First-principles data

r2SCAN run on CdPbTeO6 (P-31c) finished: calculated Eg (direct) = 1.34 eV, calculated SOC-corrected band gap = 1.19 eV
r2SCAN run on Y7Ca (Fm-3m) finished: ⟨V_Bader⟩(Ca) = 18.1 Å^3, ⟨V_Bader⟩(Y) = 36.2 Å^3